Simulation summary

Formula; Symmetry; System; Functional; Remark; Result
Fe3 N2; Pnma, #62; (001) slab, 22.0 Å film; AM05; -; vacuum work function 4.5 eV
Au2Cu; I4/mmm; (001) surface, 16.5 Å film; HSE06; -; density of states N(E) averaged over approximately EF ± 0.2 eV 0.253 states/eV per atom
Al1 As2 Ga3 P2; Pm, #6; neutral vacant Ga site (site 1 of 3), 32-atom cell; r²SCAN; -; "mean outward displacement of first-shell atoms from the defect site -0.049 Å; max. displacement of host atoms 0.106 Å"
Al1 As1 Ga7 Sb7; R3m, #160; neutral vacant Sb site (site 2 of 7), 48-atom cell, from the pure elements; LDA; doubtful: it includes the strain energy of another functional's geometry; formation energy E_f 3.0 eV
Ni3 Sb1; Pm-3n, #223; neutral O at an interstitial site, 32-atom cell; r²SCAN+rVV10; doubtful: the average over energy may be far from the value at the Fermi level itself, and can even change the other way; density of states N(E) averaged over approximately EF ± 0.4 eV 0.869 states/eV per atom
Rh3BSn; I4/mcm; Sb substituting for Sn, 1 in 6; r²SCAN; -; "cell length a 5.722 Å; lattice constant c 8.520 Å; mean dopant-site bond length (CN = 8) 2.719 Å; ΔV/V (per-atom volumes) 0.178 %"
Mg1 Pd1 Y1; Pnma, #62; -; BEEF-vdW; -; density of states N(E) averaged over approximately EF ± 0.4 eV 0.650 states/eV per atom
Co3 Fe2 Ge1; P-3m1, #164; neutral Co-on-Fe antisite, 36-atom cell; r²SCAN; doubtful; "density of states N(E) averaged over approximately EF ± 0.4 eV 0.287 states/eV per atom; spin polarization near the Fermi level -0.13 %"